Calculated properties

SiB2O5 (P3121)
functional: r²SCAN+rVV10
cell volume per atom: 10.8 Å^3/atom

LiAl(SeO4)2 (C2/m)
functional: r²SCAN
cell volume per atom: 11.6 Å^3/atom